First-principles data

With PET-OMAD-S (machine-learned potential), we obtain for Zr5MoN6 (space group P-3m1) an incompressibility of 255 GPa.
Calculations on NaLaSeS (space group C2/m) with PET-OMat-S (machine-learned potential) yield an incompressibility of 35 GPa.